Simulation summary

According to HSE06, AlGa2P2Sb [Imm2] has a calculated band gap of 1.5 eV. According to PBE0+SOC, BiGaF6 [R-3] has a volume of 16 Å³ per atom. At the PBEsol level, Zn2SnGeSb4 [I-4] shows an energy of formation of 0.0 eV per atom. At the rVV10 level, NbPt2S3Se3 [Cm] shows a density of states within about 0.2 eV of the Fermi level of 0.412 states/eV per atom, a shear modulus (Hill average) of 23.34 GPa, a Young's modulus (Hill average) of 59.44 GPa and a Poisson's ratio (Hill average) of 0.273.